{"formula": "LaNbGe", "sg": "#129", "xc": "r2SCAN", "size of the Nb NMR quadrupolar coupling C_Q [MHz]": 7.90, "highest pure quadrupole resonance frequency of niobium [MHz]": 1.32, "EFG V_zz (Ge) [×10²¹ V/m²]": -0.06, "asymmetry parameter η of the Ge EFG tensor": 0.00, "size of the Ge NMR quadrupolar coupling C_Q [MHz]": 0.301, "highest pure quadrupole resonance frequency of germanium [MHz]": 0.050}
{"formula": "HfOS", "sg": "P4/nmm", "xc": "r2SCAN", "size of the O NMR quadrupolar coupling C_Q [MHz]": 1.31, "highest pure quadrupole resonance frequency of oxygen [MHz]": 0.392, "EFG V_zz (S) [×10²¹ V/m²]": -0.89, "asymmetry parameter η of the S EFG tensor": 0.00, "size of the S NMR quadrupolar coupling C_Q [MHz]": 1.49, "highest pure quadrupole resonance frequency of sulfur [MHz]": 0.747}
{"formula": "LiSr2CoN2", "sg": "#136", "xc": "r2SCAN", "size of the Sr NMR quadrupolar coupling C_Q [MHz]": 57.0, "highest pure quadrupole resonance frequency of strontium [MHz]": 9.49, "EFG V_zz (Co) [×10²¹ V/m²]": 0.88, "asymmetry parameter η of the Co EFG tensor": 0.99, "size of the Co NMR quadrupolar coupling C_Q [MHz]": 8.94, "highest pure quadrupole resonance frequency of cobalt [MHz]": 1.71}
{"formula": "Ti3Cr2Ge3", "sg": "#193", "xc": "r2SCAN", "size of the Cr NMR quadrupolar coupling C_Q [MHz]": 3.21, "highest pure quadrupole resonance frequency of chromium [MHz]": 1.60, "EFG V_zz (Ge) [×10²¹ V/m²]": 7.64, "asymmetry parameter η of the Ge EFG tensor": 0.54, "size of the Ge NMR quadrupolar coupling C_Q [MHz]": 36.2, "highest pure quadrupole resonance frequency of germanium [MHz]": 5.89}
{"formula": "Mg5In2Ga2", "sg": "#64", "xc": "r2SCAN", "size of the Ga NMR quadrupolar coupling C_Q [MHz]": 5.61, "highest pure quadrupole resonance frequency of gallium [MHz]": 2.84}
{"formula": "Y2NiGe", "sg": "#11", "xc": "r2SCAN", "size of the Ge NMR quadrupolar coupling C_Q [MHz]": 11.3, "highest pure quadrupole resonance frequency of germanium [MHz]": 1.87}
{"formula": "V4GaGeN2", "sg": "#187", "xc": "r2SCAN", "size of the Ge NMR quadrupolar coupling C_Q [MHz]": 90.0, "highest pure quadrupole resonance frequency of germanium [MHz]": 15.0, "EFG V_zz (N) [×10²¹ V/m²]": 0.14, "asymmetry parameter η of the N EFG tensor": 0.00, "size of the N NMR quadrupolar coupling C_Q [MHz]": 0.067, "highest pure quadrupole resonance frequency of nitrogen [MHz]": 0.050}
{"formula": "MgNi2As2", "sg": "C2/m", "xc": "r2SCAN", "size of the Ni NMR quadrupolar coupling C_Q [MHz]": 6.25, "highest pure quadrupole resonance frequency of nickel [MHz]": 3.43, "EFG V_zz (As) [×10²¹ V/m²]": 14.1, "asymmetry parameter η of the As EFG tensor": 0.03, "size of the As NMR quadrupolar coupling C_Q [MHz]": 106, "highest pure quadrupole resonance frequency of arsenic [MHz]": 53.1}
{"formula": "MgHfAu6", "sg": "C2/m", "xc": "r2SCAN", "size of the Hf NMR quadrupolar coupling C_Q [MHz]": 418, "highest pure quadrupole resonance frequency of hafnium [MHz]": 83.7}
{"formula": "LuBiO4", "sg": "#14", "xc": "r2SCAN", "size of the Bi NMR quadrupolar coupling C_Q [MHz]": 136, "highest pure quadrupole resonance frequency of bismuth [MHz]": 22.4}
{"formula": "CuZn2Cl6", "sg": "#15", "xc": "r2SCAN+U+rVV10", "size of the Zn NMR quadrupolar coupling C_Q [MHz]": 5.50, "highest pure quadrupole resonance frequency of zinc [MHz]": 1.60}
{"formula": "Y10Ga3As3", "sg": "#189", "xc": "r2SCAN", "size of the As NMR quadrupolar coupling C_Q [MHz]": 45.8, "highest pure quadrupole resonance frequency of arsenic [MHz]": 23.7}